- Al6Re (space group #63), 0.2 at.% excess Al: PBEsol + transition-state theory with r2SCAN vibrations (remark: the same calculation in r2SCAN missed its lab check on diffusion in compounds; a lower path may exist; may not be converged with the cell's size) Arrhenius activation energy of the b-axis mass-transport diffusion coefficient of complete formula units (not a tracer coefficient) at 300 °C 4.19 eV, log10[Df.u. (cm² s⁻¹)] for net mass transport, not tracer diffusion, at 100 °C, ∥ b -58.0, log10[Df.u. (cm² s⁻¹)] for net mass transport, not tracer diffusion, at 300 °C, ∥ b -38.3, log10[Df.u. (cm² s⁻¹)] for net mass transport, not tracer diffusion, at 400 °C, ∥ b -32.8